Simulation summary

crystal & symmetry & case & functional & remark & result \\
\hline
gas-phase dissociation AlH3(thf)⁺ → AlH3 + THF⁺ & - & thf: tetrahydrofuran & ωB97M-V//ωB97X-D3(BJ) & not checked against measurements & fragmentation energy at 0 K 1.84 eV \\
otherwise hydrogen-covered silicon (001)-(2×1) surface with SB steps in the nonrebonded configuration & - & reaction SiH4(g) → SiH3* + H* (dissociative adsorption) at two neighbouring atoms of a step's edge (bare Si and bare Si), 4.73 nm² cell & HSE06-D3(BJ)//r²SCAN+rVV10 & r2SCAN+rVV10 missed its lab check on barriers; a spin crossing wasn't calculated & transition-state energy relative to the adsorbed state 0.15 eV; E_TS − E(separated reactants) -0.18 eV; ΔE‡_rev 2.28 eV; effective energy barrier (largest climb from any state to any later state on the path) 0.15 eV \\
β-N4Si3 & P63/m & N-site Sb, charge -1, spin 1/2, on the N site with 3 Si at a mean 1.74 Å, about Cs symmetry, nucleus: N with 3 Si at 1.73 to 1.77 Å, 3.09 Å from the atom with the most spin & DD-PBE0 on HSE06 geometries & this charge is never the stable one & isotropic ¹⁴N hfcc 25.9 MHz; b(¹⁴N) in A∥ = a + 2b 1.78 MHz; e²Qq/h (¹⁴N) -2.28 MHz; integrated spin magnetization in the atom's Voronoi volume 0.057 electrons \\
Ta(CH3NCH2)(a) → Ta(a) + CH3NCH2(a) on the TaSi2(10-12) surface terminated by Si & - & - & r²SCAN+rVV10//rev-vdW-DF2 & the same calculation in rev-vdW-DF2 missed its lab check & intrinsic activation energy of the surface step, from the adsorbed reactant 1.88 eV \\
La3Pd4Zn4 & Immm & r2SCAN structure, axes a < b < c & PBEsol & - & mean Fermi velocity v_F 4.68 ×10⁵ m/s \\
aqueous cleavage of the Si-O bond of SiF3-OH by OH⁻ & - & 3 further explicit waters, etchant at 1 mol/L, associative path & LC-ωPBE-D3(BJ)/SMD//B3LYP-D4 & this method missed its lab check & Gibbs free energy change for forming the third intermediate (adduct) from the isolated reactants at 25 °C -38.8 kJ mol⁻¹; free energy of the Si–O bond-breaking transition state TS4 relative to the isolated reactants at 25 °C -35.1 kJ mol⁻¹; Gibbs free energy of the product complex relative to the separated reactants at 25 °C -74.1 kJ mol⁻¹ \\
alpha-Al2O3 & R-3c & Co on Al's site, charge -1, 3 unpaired electrons, no free-carrier scattering, 1e20 defects/cm³, averaged over directions & PBEsol (partly with r²SCAN force constants) + T-matrix and Boltzmann transport & the same calculation in r2SCAN missed its lab check on dopants that give free carriers; leaves out scattering by the defect's spin or reorientation & lattice thermal conductivity at room temperature with defect scattering from the mass difference only 33.3 W/(m K) \\
elementary step CH3C(O)CHCCH2* + O* → CH3C(O)CHCCH* + OH* on Mo(321) & - & - & harmonic transition-state theory on optB88-vdW//rev-vdW-DF2 & the same calculation in rev-vdW-DF2 missed its lab check on barriers & log10(k_f/s⁻¹) at 200 °C, per site at unit coverages 0.9; log10(k_f/s⁻¹) at 300 °C, per site at unit coverages 3.1; log10(k_f/s⁻¹) at 400 °C, per site at unit coverages 4.6; log10 of the reverse rate coefficient in s⁻¹ per surface site at 300 °C, for unit coverages of the reacting species 1.5 \\
fluorinated m-ZrO2(-111) with 18.0 F/nm² & - & reaction ZrCl2* + F* + SiCl4(g) → ZrCl3* + SiFCl3(g) at a top Zr atom (originally bonded to already come out onto the surface, 6.4 Å from its site, and has 6 F), in a rebuilt form of the surface, 1.33 nm² cell & rev-vdW-DF2//r²SCAN+rVV10 & not checked against measurements; the surface has many rebuilt forms, and lower ones may exist; the surface is metastable, as it has a lower form & reaction energy of ligand uptake -0.22 eV \\
bare Rh(111) & - & surface Rh atom (bonded to 9 Rh, and to Br of the adsorbate; level with the adsorbate-free surface's top heavy atom; one of 6 alike) beside reacted Br2 (split into 2 × Br (on Rh)), coverage 1.01 per nm² & RPBE ΔSCF on r²SCAN+rVV10 geometries & other products may be lower & Fermi-referenced Rh 3d5/2 XPS binding energy calibrated to a single measured peak 306.88 eV; ΔBE(Rh 3d5/2) vs. the substrate peak -0.34 eV \\
tetragonal Mo2N & I41/amd & vacancies created by randomly removing N atoms, 6.2 per 100 lattice sites, or 19% of the N sites, atoms at rest, averaged over directions & PBEsol + Kubo-Greenwood & not checked against measurements; the perfect host distorts too; even the perfect host changes shape in PBEsol, so it may not keep this structure & ρ_0 68.0 μΩ·cm; concentration-normalised residual resistivity of the defects 11 μΩ cm per % of sites \\
TiN(001)–amorphous HfO2–TiN(001) junction with O added at an areal density of 5.2 nm⁻² & - & model's 2 Ti atoms bonded to five N and two O in the electrode in a stack & PBEsol on r²SCAN geometries & atoms' shifts narrowly missed their lab check; one small model of the interface; the stack has a lower, rebuilt form & mean Ti 2p binding energy minus its electrode-interior mean in the initial-state picture 0.84 eV; minimum initial-state ΔE_B(Ti 2p) relative to the mean E_B inside the electrode 0.73 eV; upper end of the range of initial-state Ti 2p XPS shifts relative to the mean line within the electrode 0.94 eV \\
5-atom Au cluster on Ru(0001), with a full layer of H in fcc hollows & - & unreacted with the surface & PBEsol & the same calculation in r2SCAN+rVV10 missed its lab check; rests on an intact structure that is metastable against reacting with the surface; the flat form isn't level & energy of the heaped or upright form less the flat-lying form -0.14 eV \\
phosphorus-substituted Al0.75Sc0.25N in the wurtzite structure at an anion-site concentration of 4.17% & - & stress-free, one quasi-random Al36Sc12P2N46 cell, single domain & r²SCAN+rVV10 & - & clamped-ion piezoelectric constant e33 -0.49 C/m²; internal-strain contribution to the piezoelectric constant e33 2.51 C/m²; clamped-ion C33 387 GPa \\
InGaZnO4 in the amorphous phase & - & O atom (bonded to 3 In; 3.11 Å from the defect) (the higher in coupling of 2 such) at an O vacancy holding one H (charge -1; as H on metal; the missing O was bonded to 1 In, 1 Ga and 1 Zn; nearest metals In at 1.5 Å, Ga at 1.6 Å, Ga at 2.6 Å, Ga at 3.5 Å and Ga at 3.6 Å) & r2SCAN & such values missed their lab check; a learned potential made the glass; the structure isn't a minimum in HSE06; metals trap two of the electrons, and in HSE06 such forms are almost never as stable as charge +1 & C_Q(¹⁷O) 5.12 MHz; asymmetry parameter of the nuclear quadrupole interaction 0.80 \\
hexagonal wurtzite Al0.75Sc0.25N with a cation-site Zn fraction of 4.17% and an anion-site O fraction of 4.17% & - & stress-free, one quasi-random Al34Sc12Zn2N46O2 cell & PBEsol & - & piezoelectrically stiffened longitudinal sound velocity along the c axis 8.86 km/s \\
hexagonal Al3Ni2Y & P6/mmm & r2SCAN structure & HSE06 & - & ρλ along the a axis at constant λ 20.6 ×10⁻¹⁶ Ω m²; (ρ₀λ)_c, constant mean free path 15.6 ×10⁻¹⁶ Ω m²; ρ_0λ from the directionally averaged conductivity in the constant-mean-free-path approximation 18.6 ×10⁻¹⁶ Ω m² \\
cubic perovskite O3SrTi & - & interstitial As, in the growth that favours it most, with chemical potentials relative to the elements of 0 eV for As & r²SCAN with HSE06 band edges & a lower state may be missing; not checked against measurements & ΔE_f(q = +4) with the Fermi energy at the VBM -2.63 eV; ΔE_f(q = +3) with the Fermi energy at the VBM -1.72 eV; ΔE_f(q = +2) with the Fermi energy at the VBM 1.52 eV; ΔE_f(q = +1) with the Fermi energy at the VBM 4.43 eV; ΔE_f(q = 0) with the Fermi energy at the VBM 7.52 eV; ΔE_f(q = -1) with the Fermi energy at the VBM 10.21 eV \\
HfO2 on (0001) GaN & - & Ga atom (bonded to 1 H at 1.56 Å and 3 N at 1.97 to 1.99 Å; 0.8 Å into the GaN from the interface at the Ga face (0001) of GaN) in a stack & HSE06 ΔSCF & atoms' shifts narrowly missed their lab check; one small model of the interface & Ga 2p BE shift (reference: mean peak position inside the GaN) -0.21 eV \\
S interstitial impurity inside a free-standing octahedral (1T) PtS2 monolayer & - & - & HSE06 & the defect holds the carrier little better than the perfect sheet does; the same atoms are lower as another defect; such values missed their lab check & transition level ε(+/2+) measured from the VBM -0.26 eV; transition level ε(+/2+) measured down from the CBM 2.95 eV; CTL (+2/+1) w.r.t. vacuum -7.28 eV \\
gas-phase dissociative ionization e⁻ + Ru(cod)(CO)2 → Ru(cod)(CO)⁺ + CO + 2 e⁻ & - & cod: 1,5-cyclooctadiene & r²SCAN-D4//ωB97X-D3(BJ) & not checked against measurements & thermochemical threshold at 0 K 8.37 eV \\
additional F atom in a-Ru50Ta50 & - & in one cell, at the most stable site, with nearby atoms Ta 2.15, Ta 2.16, Ru 2.28, Ta 2.28, Ta 2.68 Å away & r2SCAN & a learned potential made the glass & partial charge on fluorine from Bader analysis -0.83 e; approx. partial volume V_F 9.5 Å^3; maximum host-atom displacement d_max (found for tantalum) 0.35 Å \\
near-interfacial V_O in an amorphous Al2O3/In3GaZn2O8 bilayer, both layers amorphous & - & 1.3 Å into the amorphous In3GaZn2O8 from interface 1, total charge 0, reaction: the O vacancy + H2 → 2 H on its cations & r²SCAN+rVV10 & one path at one site in one model; not checked against measurements & activation energy of the forward reaction 0.63 eV; energy of the transition state relative to the final state 1.31 eV; total-energy change from initial to final state -0.68 eV \\
polar orthorhombic (Pca21) Hf0.5Zr0.5O2 with Ti on 6.25% of the cation sites & - & (111) film at 0% biaxial strain, one quasi-random Hf15Zr15Ti2O64 cell & r2SCAN & not checked against measurements & mean static k value at fixed strain 26.3; film k value (static, out-of-plane, fixed strain) 25.9; average high-frequency dielectric constant ε_∞ 4.99; static dielectric tensor component ε_11 at fixed strain, with 1 along the long axis a 22.2; clamped static relative permittivity along b 28.5; ε_33^S (static, polar axis c) 28.0 \\